DFT results

pyrite-type silicon diphosphide (space group No. 205) / DFT (r2SCAN) / Si 3p PDOS at EF (states/eV/Si atom) 0.013 / P 3p PDOS at EF (states/eV/P atom) 0.13